Formula & Symmetry & Theory & Remark & Result & expt. \\
\hline
monoclinic thorium dicarbide & - & r²SCAN & metallic, and in good metals electrons carry most of the heat & κel at 300 K from the Wiedemann–Franz relation 67.00 W m⁻¹ K⁻¹; Debye average elastic wave velocity (vm) 2.59 km/s; fastest elastic wave speed in any crystal direction 5.61 km/s; speed of the slowest acoustic mode in its slowest direction 1.55 km/s; characteristic acoustic impedance of the polycrystalline material 41.8 MRayl; Cahill's glass limit of the phonon thermal conductivity at 300 K 0.77 W m⁻¹ K⁻¹ & - \\
AgInCr4S8 & No. 216 & r²SCAN & - & rigidity modulus 35 GPa; elastic modulus 93 GPa & - \\
zinc-blende aluminum monophosphide & - & a search for surface states (r²SCAN) & - & surface band gap (semilocal DFT) 1.52 eV & - \\
BaMg2Bi2 & No. 164 & r²SCANh & - & calculated smallest valence-to-conduction band separation at the same k-point 1.42 eV; calculated E_gap with SO coupling 0.81 eV; calculated density 5.87 g/cm^3; formation energy with respect to competing phases -105 meV atom⁻¹ & density = 5.95 g/cm³ (Al2CaSi2 type, X-ray density) \\